First-principles data

compound & system & method & remark & result \\
\hline
pair of neutral Rb and La atoms in vacuum & head-on impact, CM-frame energies, lowest electronic state obtained & scalar-relativistic MP2 & not checked against measurements & closest-approach distance at 1000 eV 0.701 angstrom; closest-approach distance at 3000 eV 0.4959 angstrom \\
pair of neutral Sc and Re atoms in vacuum & head-on impact, CM-frame energies, lowest electronic state obtained & scalar-relativistic MP2 & not checked against measurements & closest-approach distance at 300 eV 0.837 angstrom; closest-approach distance at 1000 eV 0.619 angstrom; closest-approach distance at 3000 eV 0.4423 angstrom \\
pair of neutral Si and Au atoms in vacuum & head-on impact, CM-frame energies, lowest electronic state obtained & scalar-relativistic Hartree-Fock & not checked against measurements & closest-approach distance at 1000 eV 0.579 angstrom; closest-approach distance at 3000 eV 0.4046 angstrom \\
pair of neutral Na and W atoms in vacuum & head-on impact, CM-frame energies, lowest electronic state obtained & scalar-relativistic Hartree-Fock & not checked against measurements; lacks spin-orbit coupling, which matters here & closest-approach distance at 1 eV 2.344 angstrom; closest-approach distance at 3 eV 2.007 angstrom; closest-approach distance at 10 eV 1.617 angstrom; closest-approach distance at 30 eV 1.306 angstrom; closest-approach distance at 100 eV 0.999 angstrom \\